Crystal	Case	Method	Remark	Result
polar orthorhombic ZrO₂ with both Si substitution (6.25% of cation sites) and uncompensated O-site vacancies (1.56% of O sites)	zero stress, single Zr₃₀Si₂O₆₃ SQS, homogeneous polarization switching via Pbcm, O ions crossing the cation planes	r²SCAN+rVV10	not checked against measurements	transition-state energy for polarization switching, relative to the initial polar state 155.5 meV per formula unit; reaction energy of polarization switching, E_final − E_initial, without dopant rearrangement 19.3 meV per formula unit; ferroelectric polarization P_s along c, half of the total reversal 2P_s 76.5 μC cm⁻²
ZrO₂ (polar orthorhombic, Pca2_1) with Si on 6.25% of cation sites, dopants filling adjacent cation planes in turn, the planes perpendicular to the orthorhombic c axis of the polar phase	zero stress, Zr₃₀Si₂O₆₄ supercell, homogeneous switching via Pbcm with O atoms crossing the cation planes	r²SCAN+rVV10	not checked against measurements	transition-state energy for polarization switching, relative to the initial polar state 148.4 meV per formula unit; reaction energy of polarization switching, E_final − E_initial, without dopant rearrangement 0.0 meV per formula unit; ferroelectric polarization P_s along c, half of the total reversal 2P_s 73.0 μC cm⁻²
wurtzite AlN co-doped with Mg (12.5% of cation sites) and Mo (4.17% of cation sites)	zero pressure, single Al₄₀Mg₆Mo₂N₄₈ SQS realization, lowest switching path found with all atoms free to move independently, 48 f.u.	HSE06 on r²SCAN+rVV10 geometries	not checked against measurements	transition-state energy for polarization switching, relative to the initial polar state 70.3 meV per formula unit
Sc-doped wurtzite AlN with Sc on 41.7% of cation sites, confined to alternate (0001) planes	stress-free Al₂₈Sc₂₀N₄₈ supercell, lowest-barrier unconstrained polarization reversal pathway found in 48 f.u.	DFT-r2SCAN	not checked against measurements	transition-state energy for polarization switching, relative to the initial polar state 68.2 meV per formula unit
ZrO₂ (polar orthorhombic, No. 29) doped with Ca and Ta on 3.12% and 6.25% of the cation sites respectively	zero stress, single Zr₂₉Ta₂CaO₆₄ SQS, homogeneous polarization switching via the tetragonal phase	DFT-PBEsol	not checked against measurements	transition-state energy for polarization switching, relative to the initial polar state 40.8 meV per formula unit; reaction energy of polarization switching, E_final − E_initial, without dopant rearrangement -3.0 meV per formula unit; ferroelectric polarization P_s along c, half of the total reversal 2P_s 54.5 μC cm⁻²
wurtzite GaN containing 50 at.% scandium relative to total cations	unstressed, one Ga₂₄Sc₂₄N₄₈ SQS, uniform polarity inversion across the flat-layer hexagonal state	DFT (LDA)	not checked against measurements	transition-state energy for polarization switching, relative to the initial polar state 57.6 meV per formula unit; reaction energy of polarization switching, E_final − E_initial, without dopant rearrangement 1.8 meV per formula unit
Pca2₁ Hf₀.₅Zr₀.₅O₂ with 18.8% Sn on the cation sites	zero stress, single Hf₁₃Zr₁₃Sn₆O₆₄ SQS, homogeneous polarization switching via Pbcm, O ions crossing the cation planes	DFT (LDA)	not checked against measurements	transition-state energy for polarization switching, relative to the initial polar state 142.6 meV per formula unit; reaction energy of polarization switching, E_final − E_initial, without dopant rearrangement 1.7 meV per formula unit; ferroelectric polarization P_s along c, half of the total reversal 2P_s 71.5 μC cm⁻²
polar orthorhombic (Pca21) ZrO2 with Ce on 6.25% of the cation sites	(111) film at +2% biaxial strain, one quasi-random Zr30Ce2O64 cell, uniform polarization reversal with oxygen crossing the cation planes, through Pbcm	DFT (LDA)	not checked against measurements	transition-state energy for polarization switching, relative to the initial polar state 150.3 meV per formula unit; reaction energy of polarization switching, E_final − E_initial, without dopant rearrangement -6.0 meV per formula unit; ferroelectric polarization P_s along c, half of the total reversal 2P_s 71.8 μC cm⁻²
polar orthorhombic (Pca2_1) ZrO₂, Gd on 6.25% of cation sites, Ti on 3.12% of cation sites, compensating O vacancies on 1.56% of O sites	zero pressure, single Zr₂₉Gd₂TiO₆₃ SQS realization, lowest switching path found with all atoms free to move independently, 32 f.u.	DFT (LDA)	not checked against measurements	transition-state energy for polarization switching, relative to the initial polar state 11.1 meV per formula unit
wurtzite AlN containing 16.7 at.% boron relative to total cations	(0001) epitaxial film, biaxial strain of +1%, alloy modelled by one Al₄₀B₈N₄₈ SQS, spatially uniform P reversal passing through hexagonal BN-like layers	DFT (LDA)	not checked against measurements	transition-state energy for polarization switching, relative to the initial polar state 324.6 meV per formula unit; reaction energy of polarization switching, E_final − E_initial, without dopant rearrangement 1.4 meV per formula unit
Pca2₁ HfO₂ with 6.25% Al on cation sites, compensated by vacancies on 1.56% of O sites	(111) film, -2% biaxial strain, Hf₃₀Al₂O₆₃ SQS cell, homogeneous polarization switching with polar and spacer layers interchanged	r²SCAN+rVV10	not checked against measurements; the polar phase is strongly distorted; the saddle didn't fully converge; the band's highest image may be no saddle	transition-state energy for polarization switching, relative to the initial polar state 28.9 meV per formula unit
polar orthorhombic (Pca21) HfO2 with Zr on 25% of the cation sites, with the dopants filling adjacent cation planes in turn, normal to the polar phase's c axis	stress-free, Hf24Zr8O64 cell, lowest unconstrained path found for polarization reversal in 32 formula units	HSE06 on r²SCAN+rVV10 geometries	not checked against measurements	transition-state energy for polarization switching, relative to the initial polar state 69.6 meV per formula unit